First-principles data

r2SCAN+rVV10 run on rhombohedral boron phosphide (BP) in R3m finished: calculated E_gap = 1.42 eV; vs lab value: BP (zinc blende, F-43m): band gap = 2.0 eV
HSE06 run on cubic Ac3Au3As4 in I-43d finished: calculated E_gap = 0.54 eV
r²SCAN run on hexagonal ScHf3 in P6_3/mmc finished: calculated E_gap = 0.00 eV
r²SCAN run on RbZnBrCl2 in Pnma finished: calculated E_gap = 4.28 eV
G0W0 with spin-orbit coupling run on orthorhombic MgAl2SiAs4 in Cmcm finished: calculated E_gap = 2.20 eV
HSE06 run on orthorhombic LaLuWB6 in Pbam finished: calculated E_gap = 0.00 eV
HSE06 run on cubic NaBaCdBi in F-43m finished: calculated E_gap = 0.60 eV
r²SCAN run on Mg17Cd22Sb5N6 in P4/mmm finished: calculated E_gap = 0.00 eV
r²SCAN run on ZnGa in I41md finished: calculated E_gap = 0.00 eV
evGW0 run on tetragonal lithium aluminum disulfide (LiAlS2) in I-42d finished: calculated E_gap = 5.82 eV
HSE06 run on Cd2SnP2Se in I-4m2 finished: calculated E_gap = 0.82 eV
HSE06 run on Zn3(PO4)2 in P-1 finished: calculated E_gap = 5.24 eV